Calculated properties

amorphous InGaZnO4, O atom (bonded to 3 Ga; to 1 In and 2 Ga without the defect; 3.24 Å from the defect) at interstitial H (charge -1; as a hydroxyl; nearest metals In at 2.6 Å, Zn at 2.6 Å, Ga at 2.7 Å, Ga at 2.8 Å and In at 3.0 Å) by HSE06 on r²SCAN geometries (remark: such values missed their lab check; a learned potential made the glass; metals trap two of the electrons, and in HSE06 such forms are almost never as stable as charge +1; includes a lasting rearrangement of the glass) => quadrupole coupling C_Q of ¹⁷O 5.40 MHz